DFT results

At the r2SCAN+U level, monoclinic SrCr2O4 (No. 11) shows a Cr–O nearest-neighbor distance of 1.98 Å and a Sr–O nearest-neighbor distance of 2.48 Å.

At the DFT (r2SCAN) level, rhombohedral Na3Pt10Si5 (No. 155) shows a Pt–Si nearest-neighbor distance of 2.36 Å and a Na–Pt nearest-neighbor distance of 2.90 Å.

At the DFT (r2SCAN) level, orthorhombic HfPdAu (No. 65) shows a shortest Pd–Pd bond length of 2.79 Å, a Hf–Pd nearest-neighbor distance of 2.83 Å and a shortest Au–Au bond length of 2.85 Å.

At the r2SCAN+U level, monoclinic Ce4Mn4O11 (No. 6) shows a Mn–O nearest-neighbor distance of 1.93 Å and a Ce–O nearest-neighbor distance of 2.30 Å.

At the r2SCAN+U+rVV10 level, orthorhombic K2AgCuCl5 (No. 36) shows a Cu–Cl nearest-neighbor distance of 2.24 Å, an Ag–Cl nearest-neighbor distance of 2.61 Å and a K–Cl nearest-neighbor distance of 3.03 Å.

According to DFT (r2SCAN), orthorhombic Pt6B (No. 70) has a Pt–B nearest-neighbor distance of 2.04 Å.

According to DFT (r2SCAN), La6YMg (P4/mmm) has a shortest La–La bond length of 3.69 Å, a La–Mg nearest-neighbor distance of 3.69 Å and a La–Y nearest-neighbor distance of 3.70 Å.

At the r2SCAN+rVV10 level, Fr2BiInI6 (Fm-3m) shows a Bi–I nearest-neighbor distance of 3.07 Å, an In–I nearest-neighbor distance of 3.15 Å and a Fr–I nearest-neighbor distance of 4.39 Å.

According to DFT (r2SCAN), orthorhombic Mg3TiO2(BO3)2 (No. 26) has a B–O nearest-neighbor distance of 1.34 Å, a Ti–O nearest-neighbor distance of 1.79 Å and a Mg–O nearest-neighbor distance of 1.99 Å.

At the DFT (r2SCAN) level, tetragonal Pa2Os2In (No. 127) shows a Pa–Os nearest-neighbor distance of 2.79 Å and an Os–In nearest-neighbor distance of 2.97 Å.

At the DFT (r2SCAN) level, tetragonal TiNb2As (No. 82) shows a Ti–As nearest-neighbor distance of 2.59 Å and a Nb–As nearest-neighbor distance of 2.60 Å.

At the DFT (r2SCAN) level, monoclinic Sr3PtIn3 (No. 12) shows a Pt–In nearest-neighbor distance of 2.74 Å, a shortest In–In bond length of 3.07 Å, a Sr–Pt nearest-neighbor distance of 3.25 Å and a Sr–In nearest-neighbor distance of 3.41 Å.

According to DFT (r2SCAN), Mn2Hf3S8 (C2/m) has a Mn–S nearest-neighbor distance of 2.42 Å and a Hf–S nearest-neighbor distance of 2.48 Å.

At the DFT (r2SCAN) level, La6AuIn (I4/mmm) shows a La–Au nearest-neighbor distance of 3.33 Å, a La–In nearest-neighbor distance of 3.33 Å and a shortest La–La bond length of 3.37 Å.

At the r2SCAN+rVV10 level, rhombohedral KBe2PuCl8 (No. 148) shows a Be–Cl nearest-neighbor distance of 1.93 Å, a Pu–Cl nearest-neighbor distance of 2.74 Å and a K–Cl nearest-neighbor distance of 3.49 Å.

At the r2SCAN+U level, trigonal NiFeIrO6 (No. 163) shows an Ir–O nearest-neighbor distance of 1.91 Å, a Fe–O nearest-neighbor distance of 1.98 Å and a Ni–O nearest-neighbor distance of 2.06 Å.

At the r2SCAN+rVV10 level, orthorhombic YAsTe (No. 62) shows a shortest As–As bond length of 2.60 Å, an Y–As nearest-neighbor distance of 2.99 Å and an Y–Te nearest-neighbor distance of 3.11 Å.

According to r2SCAN+U+rVV10, orthorhombic (NH4)2CrCl5·H2O (No. 62) has a H–O nearest-neighbor distance of 0.98 Å, a N–H nearest-neighbor distance of 1.03 Å, a Cr–O nearest-neighbor distance of 2.03 Å, a H–Cl nearest-neighbor distance of 2.19 Å and a Cr–Cl nearest-neighbor distance of 2.33 Å.

At the r2SCAN+U level, triclinic PbCoHBP2O9 (No. 2) shows a H–O nearest-neighbor distance of 0.96 Å, a B–O nearest-neighbor distance of 1.46 Å, a P–O nearest-neighbor distance of 1.52 Å, a Co–O nearest-neighbor distance of 2.04 Å and a Pb–O nearest-neighbor distance of 2.48 Å.

At the r2SCAN+rVV10 level, orthorhombic Rb2HgBr3Cl (No. 71) shows a Hg–Cl nearest-neighbor distance of 2.67 Å, a Hg–Br nearest-neighbor distance of 2.74 Å and a Rb–Br nearest-neighbor distance of 3.38 Å.

According to r2SCAN+rVV10, tetragonal Cs3Pb2I5Cl2 (No. 139) has a Pb–Cl nearest-neighbor distance of 2.75 Å, a Pb–I nearest-neighbor distance of 3.15 Å, a Cs–Cl nearest-neighbor distance of 3.32 Å and a Cs–I nearest-neighbor distance of 3.97 Å.

According to DFT (r2SCAN), Sr2Pt4InAs3 (P-4m2) has a Pt–As nearest-neighbor distance of 2.47 Å, a Pt–In nearest-neighbor distance of 2.66 Å and a Sr–Pt nearest-neighbor distance of 3.35 Å.

At the DFT (r2SCAN) level, orthorhombic ZrPd5 (No. 65) shows a shortest Pd–Pd bond length of 2.78 Å and a Zr–Pd nearest-neighbor distance of 2.78 Å.

At the DFT (r2SCAN) level, orthorhombic PdCuAuGa (No. 47) shows a Cu–Au nearest-neighbor distance of 2.67 Å and a Pd–Ga nearest-neighbor distance of 2.67 Å.

According to r2SCAN+rVV10, orthorhombic Cs8P2S (No. 71) has a Cs–S nearest-neighbor distance of 3.44 Å, a Cs–P nearest-neighbor distance of 3.62 Å and a shortest Cs–Cs bond length of 3.63 Å.

According to r2SCAN+U, Na2TlMnO4 (P2/m) has a Mn–O nearest-neighbor distance of 1.92 Å, a Tl–O nearest-neighbor distance of 2.18 Å and a Na–O nearest-neighbor distance of 2.32 Å.

At the DFT (r2SCAN) level, triclinic Y4MnZn (No. 2) shows a shortest Mn–Mn bond length of 2.61 Å and an Y–Zn nearest-neighbor distance of 2.90 Å.

At the r2SCAN+U+rVV10 level, CsTi2Cl7 (P21/m) shows a Ti–Cl nearest-neighbor distance of 2.27 Å and a Cs–Cl nearest-neighbor distance of 3.55 Å.

According to r2SCAN+rVV10, orthorhombic LiBaTmTe3 (No. 63) has a Li–Te nearest-neighbor distance of 2.70 Å, a Tm–Te nearest-neighbor distance of 3.02 Å and a Ba–Te nearest-neighbor distance of 3.46 Å.

According to DFT (r2SCAN), tetragonal Sc2RuIr3Si4 (No. 115) has an Ir–Si nearest-neighbor distance of 2.32 Å, a Ru–Si nearest-neighbor distance of 2.37 Å and a Sc–Si nearest-neighbor distance of 3.10 Å.

According to DFT (r2SCAN), orthorhombic MoCoNi (No. 44) has a Co–Ni nearest-neighbor distance of 2.53 Å and a Mo–Co nearest-neighbor distance of 2.54 Å.

At the DFT (r2SCAN) level, tetragonal BaSr2CaPt (No. 123) shows a Sr–Pt nearest-neighbor distance of 3.02 Å, a Ba–Pt nearest-neighbor distance of 3.10 Å and a Ba–Ca nearest-neighbor distance of 4.27 Å.